Calculated properties

At the HSE level, the N_{O}-Ge_{Al} associate in alpha-aluminium oxide (charge -1, spin 1/2, about C1 symmetry, nucleus: Al with 6 O at 1.82 to 1.99 Å, 3.59 Å from the atom with the most spin) (remark: this charge is never the stable one; the isotropic part lacks core polarization) shows a ²⁷Al principal hyperfine constant A_ii (smallest in magnitude) of 7.79 MHz, a ²⁷Al principal hyperfine constant A_ii (middle in magnitude) of 8.20 MHz and a largest-magnitude principal component of A(²⁷Al) of 10.0 MHz. According to PBEsol on HSE06 geometries, the P_{N}-Be_{Ga} associate in GaN (gallium mononitride) (charge 0, spin 1/2, about Cs symmetry, nucleus: Ga with 4 N at 1.97 to 1.98 Å, 3.14 Å from the atom with the most spin) has a ⁶⁹Ga quadrupole coupling constant of 6.60 MHz and a ∫(ρ↑ − ρ↓) dV over the atom's Voronoi cell of 0.000 electrons. According to HSE, the V_{O}-Zn_{Sn} associate in rutile tin(IV) oxide in No. 136 (charge +1, spin 1/2, about Cs symmetry, nucleus: O with 2 Sn at 2.15 to 2.17 Å and 1 Zn at 2.30 Å, with the most spin) has a local p-channel spin population (PAW-sphere projection) of 0.729 electrons. According to RPBE on r2SCAN geometries, the recoil ejection of HfCl4 from the surface of reconstructed, initially unterminated m-HfO₂(001) with 2 Cl substituting for each O (5.7 per nm²) (collective kick of the HfCl₄ unit (shared ligands in) along the surface normal, outward, 2 Hf–O and 3 Cl–Hf bonds to the surface, Hf at −2.26 Å relative to the highest atom, 1.06 nm² cell, 0 K) (remark: not checked against measurements) has an E_removal (neutral HfCl₄ to infinite separation, unrelaxed) of 6.07 eV. At the r2SCAN+rVV10//rev-vdW-DF2 level, the reaction Ir(CH2CHCHCH2)(Cp)* → Ir(cyclo[CCHCHCHCH])(CH2CHCHCH2)* + H* on Ir(211) precovered with 7.7 NH per nm² (surface cell area 1.82 nm²) (remark: the same calculation in rev-vdW-DF2 missed its lab check on clean surfaces' barriers; any barrier to entering the layer is left out) shows an energy of the activated complex relative to the reactant in the gas phase of -1.29 eV. According to r²SCAN, a regular Si-Si bond with added OH near the interface of SiO2 on Si(001) (model 2) (z = 1.9 Å into Si, with z = 0 at interface 1) (remark: one site in one model; shallow levels aren't counted; a lower structure may be missing) has a most stable charge state over the full Si bandgap of 1 e. At the r²SCAN level, Cl on O's site next to Y on Zr's site in monoclinic ZrO2 in P21/c (charge 0, on the O site with 3 Zr at 2.05 to 2.16 Å) (remark: such values missed their lab check) shows an O 1s core-electron binding energy shift ΔCEBE referenced to defect-free bulk (initial-state model, mean of 2 atoms at a distance of 2.2 Å from the defect centre) of -0.19 eV, an O 1s initial-state CLS (binding-energy scale, perfect-crystal reference) of one atom at a distance of 2.3 Å from the defect centre of -0.15 eV, an O 1s initial-state CLS (binding-energy scale, perfect-crystal reference) of one atom at a distance of 2.6 Å from the defect centre of -0.30 eV, an O 1s initial-state CLS (binding-energy scale, perfect-crystal reference) of one atom at a distance of 3.0 Å from the defect centre of -0.09 eV, an O 1s initial-state CLS (binding-energy scale, perfect-crystal reference) of one atom at a distance of 3.3 Å from the defect centre of -0.16 eV and an O 1s initial-state CLS (binding-energy scale, perfect-crystal reference) of one atom at a distance of 3.4 Å from the defect centre of -0.24 eV. At the GGA-PBEsol level, the band of the Si-Si stretch of SiH bonded to two Cl and Si (mixed with the symmetric Si-Cl stretch of Cl bonded to Si; motion of the slab's own bonds; one mode per cell) at the reacting site after the step SiH2Cl2(g) → SiHCl2* + H* (at two neighbouring top atoms (bare Si and bare Si)) on otherwise H-saturated Si(111) surface (cell area 1.2 nm²) (remark: the product may have lower forms; less sure, as it couples to atoms that were held) shows a band position (harmonic approximation) of 419 1/cm.